DFT results

With r2SCAN+rVV10, we obtain for a surface Ti atom (bonded to 5 N, and to F of the adsorbate; 0.1 Å below the adsorbate-free surface's top heavy atom; one of 2 alike) beside intact adsorbed hexafluorobutadiene on bare (100) face of TiN (coverage 0.86 per nm²) (remark: partly dissociated, with a bond stretched by over 18%; at best metastable, as a reacted form is lower) a min. Ti-N bond distance of 2.06 Å, a Ti-N bond length (max) of 2.12 Å and a Ti(surface)-F(adsorbate) bond distance of 2.19 Å.